Crystal	Symmetry	Case	Theory	Remark	Highest zone-center phonon frequency [cm⁻¹]
Ge1 I2 Se1 Sr4	P2/m	-	PET-OMat-S (machine-learned potential)	without LO-TO splitting	163
As3 In5 P2	Cm	at 6 GPa	HSE06	without LO-TO splitting	358
Ta2RhPd	P4/mmm	-	PET-OMat-S (machine-learned potential)	without LO-TO splitting	181
Cl6 Cs1 La1 Na2	R3	-	PET-OMat-S (machine-learned potential)	without LO-TO splitting	241